We ran r2SCAN+rVV10 on a gain peak (mostly the Si-H stretch of SiH bonded to three Si) in the infrared difference spectrum (after less before, reacting groups only, field normal to the surface, 20 cm-1 line width) of the step AsH3(g) → AsH2* + H* (at two bonded surface atoms (bare Si and bare Si)) on otherwise hydrogen-covered silicon (110) face (computational cell 1.3 nm² in area) (remark: not checked against measurements; this method's intensities are noisy on Si and Ge, and weak ones by twofold or more; the product may have lower forms) and found that its per-cell gain in infrared absorption intensity, given as that of one equally tall line is 14 km/mol.

When a gain peak (mostly the scissor of NH2 bonded to Hf and Si; the lower in wavenumber of 2 such) in the infrared difference spectrum (after less before, reacting groups only, field normal to the surface, 20 cm-1 line width) of the step N-H* + Hf(OMe)4 → N-Hf(OMe)3* + MeOH on β-Si3N4(0001) (NH2: 6.0 nm⁻², NH: 6.0 nm⁻²) (computational cell 1.5 nm² in area) is calculated with r2SCAN+rVV10 (remark: not checked against measurements; the product may have lower forms), the per-cell gain in infrared absorption intensity, given as that of one equally tall line is 26 km/mol.

We ran r2SCAN+rVV10 on a gain peak (mostly the antisymmetric N-H stretch of hydrogen-bonded NH2 bonded to Si) in the infrared difference spectrum (after less before, reacting groups only, field normal to the surface, 20 cm-1 line width) of the step N-H* + Hf(NEtMe)4 → N-Hf(NEtMe)3* + HNEtMe on α-cristobalite SiO2(101) with a surface NH2 density of 4.9 nm⁻² (computational cell 1.6 nm² in area) (remark: not checked against measurements; one of several forms of this termination; the product may have lower forms) and found that its per-cell gain in infrared absorption intensity, given as that of one equally tall line is 33 km/mol.